Computed values

Within DD-r²SCAN + one-dimensional multiphonon theory with HSE06 coupling, the (Mg$_{Hf}$ + H$_{i}$) complex in monoclinic HfO$_2$ (P2$_1$/c) (net spin 1 μB at charge -2 and 0 μB at charge -3, in a metastable form at charge -2) (remark: one charge is never the lowest (negative U); the pair isn't bound at some charges; one vibration describes it poorly; the carrier changes its orbital on the way; the host also self-traps holes; other routes probably dominate; such values missed their lab check badly, and real capture can be far faster) is found to have a direct MPE hole capture cross section at 300 K (initial charge -3) of 7e-23 cm².
Zn$_{C}$ in diamond (C) (charge -1, spin 1/2, about C3v symmetry, nucleus: C with 3 C at 1.49 Å and 1 Zn at 1.85 Å, with the most spin) was studied in DD-PBE0 on HSE06 geometries, where its isotropic HFCC for ¹³C equals 79.7 MHz, its dipolar part of the ¹³C hyperfine interaction, (A∥ − A$_{iso}$)/2 equals 50.9 MHz and its Voronoi spin population of the atom equals 0.414 electrons.